When Cd₃HgTe₄ (space group P-43m) is calculated with PET-OMAD-S (machine-learned potential), the elastic-constant Debye temperature TD is 144.3 K. We ran GGA-PBE on a neutral S-on-W antisite in WTiS2Te2 (space group P-6m2) (24-atom cell) and found that its density of states N(E) averaged over approximately EF ± 0.4 eV is 0.533 states/eV per atom, its spin polarization near the Fermi level is 16.56 %, its net magnetic moment of the simulation cell (spin only) is 1.402 μB and its largest single-site spin moment (m_max) is 0.472 μB. We ran PBE+D3(BJ) on Sb6Te5Se (space group P3m1) and found that its cell volume per atom is 30.3 Å^3/atom. When a 2D sheet of Hf₂ZrSe₃S₂Te is calculated with GGA-PBE, the avg. NN distance rNN is 2.626 Å, the height difference Δz between the highest and lowest atoms is 3.537 Å, the a is 3.777 Å, the lattice parameter b is 19.55 Å, the mean S–neighbor distance (3 nearest neighbors) is 2.548 Å and the mean Se–neighbor distance (3 nearest neighbors) is 2.695 Å.